Calculated properties

[r2SCAN] amorphous InGaZnO4 of low density (5.53 g/cm³), O atom (bonded to 1 In and 2 Ga at 1.84 to 2.23 Å), defect-free, quenched sample 4 (remark: such values missed their lab check; a learned potential made the glass; the sign means little, as η is near 1): ¹⁷O quadrupole coupling constant (C_Q) = 5.15 MHz, electric field gradient asymmetry parameter = 0.95